First-principles data

According to HSE, Li₂Na₂O₄Ti (C2/m) has a theoretical minimum direct band gap of 4.235 eV.
At the WC level, Ga4BiSb3 (P-43m) shows a density of states N(E) averaged over approximately E_F ± 0.4 eV of 0.054 states/eV per atom.
At the r2SCAN+D3(BJ)-ATM level, S₅SeW₃ (P3m1) shows a hole effective mass (harmonic mean over directions) of 0.775 mₑ.
At the GGA-PBEsol level, ZrSi (Fm-3m) shows a speed of sound (longitudinal, polycrystalline) of 5.973 km s⁻¹, a polycrystalline transverse sound velocity of 3.042 km s⁻¹ and a θ_D^el of 379.8 K.
According to r2SCAN+rVV10, AgSbSn (F4̄3m) (+0.75% strain applied along the [001] axis) has a strain energy of 0.266 meV atom⁻¹ and a stress along the uniaxial loading direction (positive for tension) of 0.435 GPa.
At the r²SCAN level, Ti2W3C2N3 (P-6m2) shows a bulk resistivity at room temperature of 88.4 uOhm cm.
At the r²SCAN level, Ba2AsI (R-3m) shows a largest normal-mode wavenumber at the simulation cell's Brillouin-zone center of 137.6 cm^-1.
According to r2SCAN+D3(BJ), MgN₄Sc₂Si (I4̄2m) has a volume per atom of 12.4 A^3/atom.